DFT results

crystal & space group & system & method & result \\
\hline
Na$_2$HfO$_3$ (sodium hafnate) & C2/c & - & r2SCAN+D3(BJ) & theoretical E$_{gap}$ 4.2 eV \\
Ba$_8$Ni$_3$Pt intermetallic & R$\bar{3}$m & - & hybrid DFT (HSE06) & mean atomic volume 44 Å³/atom \\
Ta$_3$Cr$_5$ intermetallic & P4/mmm & - & AM05 & mean atomic volume 14 Å³/atom \\
ordered GeS$_{0.4}$Se$_{0.6}$ & R$\bar{3}$m & - & HISS & mean atomic volume 21 Å³/atom \\
ordered GaP$_{0.8}$Sb$_{0.2}$ & Imm2 & +1% biaxial strain in the (100) plane & DFT-PBEsol & minimum optical phonon frequency ω$_{min}$ at the Γ point (imaginary modes negative) 55.23 cm-1 \\
NbNi2Si3 & P-4m2 & on the lattice of VNi2Si3 & DFT-PBEsol & DOS near E$_F$ (about ±0.2 eV) 0.459 states/eV per atom \\
PtCu$_3$ intermetallic & Cmmm & - & PET-OMAD-S (machine-learned potential) & bulk modulus B$_0$ 182 GPa \\
Sr$_2$CuNi$_2$ intermetallic & Immm & - & DFT (r2SCAN) & DOS near E$_F$ (about ±0.2 eV) 0.443 states/eV per atom; direction-averaged Drude plasma frequency 3.469 eV; direction-averaged ρλ 20.84 10⁻¹⁶ Ω m² \\